{"compound": "Al2 Ca3 O8 Ti1", "space_group": "#4", "system": "(001)-oriented surface, top layer Ca2O2, then 2 O, from the bulk band edges", "method": "DFT-HSE06", "electron affinity [eV]": 0.64}
{"compound": "B2 zirconium cobalt", "system": "(111)-oriented surface, top layer a half layer of Zr, then Co", "method": "DFT-r2SCAN", "mean tensile surface stress (τ11 + τ22)/2 [N/m]": 2.3}
{"compound": "sodium indium tungstate (NaInW2O8)", "space_group": "#13", "system": "(010)-oriented surface, top layer 4 O, then NaIn", "method": "DFT-r2SCAN", "surface energy γ [J m-2]": 0.49}
{"compound": "Mn3Al9Si", "space_group": "P63/mmc", "system": "dilute Ru solute", "method": "DFT-r2SCAN", "remark": "it replaces Mn", "enthalpy of dissolution per solute atom at saturation [eV]": 0.35, "solute-induced volume change [Å³ per solute atom]": 3.4}
{"compound": "Mg3 Pd2 Ru1 Sn3", "space_group": "#189", "system": "(10-10)-oriented surface, top layer Mg, then Pd", "method": "DFT-r2SCAN", "surface energy γ [J m-2]": 1.10}
{"compound": "orthorhombic lanthanum indate", "space_group": "#62", "system": "V_O center, site 4c at 0.46 0.25 0.61", "method": "DD-RSH-CAM", "remark": "further charges may be stable", "(1+/2+) CTL above the VBM [eV]": 3.43, "(1+/2+) CTL below the CBM [eV]": 1.85, "(0/1+) CTL above the VBM [eV]": 3.60, "(0/1+) CTL below the CBM [eV]": 1.68}
{"compound": "B2 CoGa", "space_group": "Pm-3m", "system": "(111) surface, ending in Ga over Co and, on the other side, ending in Co over Ga", "method": "DFT-r2SCAN", "mean specific surface energy [J m-2]": 2.00, "directionally averaged mean tensile surface stress f [N/m]": 1.8}
{"compound": "La2C", "space_group": "R-3m", "method": "r2SCAN+rVV10", "ΔEf [eV/atom]": -0.22}
{"compound": "zincite (zinc oxide)", "system": "Ag_Zn-S_O associate", "method": "DFT-r2SCAN", "metastable (0/1+) CTL above the VBM [eV]": -0.05}
{"compound": "δ-AuSn", "space_group": "P63/mmc", "system": "dilute Sb solute", "method": "DFT-r2SCAN", "remark": "it replaces Sn", "enthalpy of dissolution per solute atom at saturation [eV]": 0.09, "solute-induced volume change [Å³ per solute atom]": 1.7}
{"compound": "potassium metaarsenate (KAsO3)", "space_group": "#19", "system": "(010)-oriented surface, top layer O, then O", "method": "DFT-r2SCAN", "filled surface-state position with respect to the VB maximum [eV]": 0.98, "mean tensile surface stress (τ11 + τ22)/2 [N/m]": -0.1}
{"compound": "ZnInGeAs3", "space_group": "Cm", "system": "(001) surface, ending in half a plane of Zn over As", "method": "r2SCAN+rVV10", "WF [eV]": 4.06}